First-principles data

FeCoNi2 in P4/mmm, No. 123 ((001) in-plane biaxial strain of +2%, no out-of-plane cell relaxation) was studied in MACE-MPA-0 (machine-learned potential) (remark: without LO-TO splitting), where its highest-frequency Γ mode without LO–TO splitting equals 230 cm⁻¹. Within PBEsol+D3(BJ), ordered Mg0.5Zn0.5Te in P-4m2, No. 115 (uniaxial strain ε = +2.4% along [001]) is found to have an elastic strain energy of 1.738 meV/atom and a stress along the uniaxial loading direction (positive for tension) of 0.826 GPa.